Computed values

r²SCAN run on Hg2Pd2OsZr2 [No. 139] finished: formation energy per atom = -0.45 eV per atom
HSE run on WCu2Te2Se2 [No. 42] finished: calculated direct gap Eg^dir = 1.40 eV, calculated SOC-corrected band gap = 1.23 eV
r²SCAN run on Pt11Ge6 [Amm2] finished: B0 = 182 GPa
r²SCAN run on Al2CuSc [No. 225] finished: ρ_calc = 4.24 g/cm³, cohesive energy per atom = 3.98 eV per atom, DOS at EF = 0.336 per eV per atom
r²SCAN run on Sn7Nb12O44 [P-1], (100) surface finished: surface energy γ = 1.15 J m⁻²
r²SCAN+rVV10 run on Nb10CsP5S10 [No. 38] finished: magnetic moment = 0.00 Bohr magnetons per atom
r²SCAN run on K2Th2O5 [Pnna] finished: V/N = 19.7 Å^3/atom
r²SCAN run on ordered Na0.2Li0.8H [No. 166] finished: hydrogenic donor binding energy = 67.58 meV, effective donor Bohr radius aD = 8.1 Å, static relative permittivity εr screening a point charge = 12.6
r²SCAN run on ZnNi15Co4 [No. 123] finished: formation energy per atom = -0.02 eV per atom
r²SCAN+rVV10 run on Pd6Ge2Te [No. 190] finished: V/N = 15.9 Å^3/atom
r²SCAN run on Al10TaHf2NaSi [No. 129] finished: magnetic moment = 0.00 Bohr magnetons per atom
r²SCAN run on IrSc6O12 [No. 148], (0001)-oriented surface finished: ionization potential (IP) = 6.33 eV
r²SCAN+rVV10 run on CdAg2GeS4 [No. 7] finished: V/N = 22.7 Å^3/atom
r²SCAN run on Ba5Ge3O [No. 130], (100)-oriented surface (remark: on (100), with the saddle 0.04 eV below the gas) finished: activation barrier Ea for dissociative adsorption of NH3(g) calculated with the r2SCAN functional = 0.00 eV
r²SCAN run on CdZnIn4Se4S4 [F-43m] finished: formation energy per atom = -0.77 eV per atom
r²SCAN+rVV10 run on BaLa2AlO4N [I4/mcm] finished: magnetic moment = 0.00 Bohr magnetons per atom
r²SCAN+rVV10 run on Bi3Ba7O2 [No. 139] finished: ρ_calc = 6.44 g/cm³, energy above the lowest-energy combination of other phases = 17 meV/atom, cohesive energy per atom = 4.14 eV per atom, DOS at EF = 0.38 per eV per atom
GGA-PBEsol run on RhNi2Y3Sb3 [No. 44], (110)-oriented surface, without spin polarization finished: vacuum work function = 3.78 eV
r²SCAN run on CuSr2TeF3 [No. 129] finished: ρ_calc = 5.35 g/cm³, energy above the lowest-energy combination of other phases = 11 meV/atom, cohesive energy per atom = 4.79 eV per atom
r²SCAN run on Ta2CH [No. 156] finished: ρ_calc = 14.29 g/cm³, energy above the lowest-energy combination of other phases = -8 meV/atom, cohesive energy per atom = 7.00 eV per atom, DOS at EF = 0.25 per eV per atom
r²SCAN run on Zr3HfMg2Li4N8 [No. 166], neutral vacancy on the N sublattice, under nitrogen-rich conditions finished: energy of formation = 4.07 eV
r²SCAN run on Cd2SnGeN4 [I-4], (112) surface (remark: may be polar) finished: surface energy γ = 1.96 J m⁻²
HSE run on Ce2Sr5O8 [No. 63] finished: calculated band gap Eg = 2.29 eV
r²SCAN run on Ta3Zr6Li2C6O6 [No. 12], (001)-oriented surface finished: vacuum work function = 2.10 eV
r²SCAN run on MgSi2O5 [No. 52] finished: V/N = 14.4 Å^3/atom
HSE run on Bi2O3 (bismuth sesquioxide) [No. 227] finished: calculated direct gap Eg^dir = 4.11 eV [lab value: Bi2O3 (β, tetragonal, P-421c): band gap 2.58 eV]
BEEF-vdW, on RPBE's structures run on MnFe6Al3 [P21/m], (10-2) surface finished: BEEF-vdW oxygen adsorption energy E_ads = -0.92 eV
GGA-PBEsol run on Zr5Li2N7 [No. 139], (001)-oriented surface finished: surface energy γ = 1.00 J m⁻²
r²SCAN run on Ca6Ga2O [P21/c] finished: V/N = 26.4 Å^3/atom
r²SCAN+rVV10 run on VOF3 (vanadium trifluoride oxide) [No. 44] finished: B0 = 31 GPa
DD-r²SCANH run on wurtzite AlP [P63mc] finished: DD-r²SCANH direct–fundamental gap difference Eg,dir − Eg = 0.63 eV
r²SCAN run on RhRu15Si16H [No. 107], without spin polarization finished: V/N = 12.2 Å^3/atom